Simulation summary

Formula; Symmetry; Case; Functional; Remark; Defect concentration for a 10% reduction in lattice thermal conductivity at room temperature [cm^-3]; Defect concentration for a 50% reduction in lattice thermal conductivity at room temperature [cm^-3]
4H-SiC; P6_3mc; W_Si, 4H polytype, quasicubic silicon site, +2 charge state, without phonon-electron scattering, orientational average; PBEsol (partly with r2SCAN force constants) + T-matrix and Boltzmann transport; "the same calculation in r2SCAN missed its lab check on dopants that give free carriers; the defect's scattering is probably a little low; from a small supercell, whose images affect the defect strongly"; 6.7e+17; 2.3e+19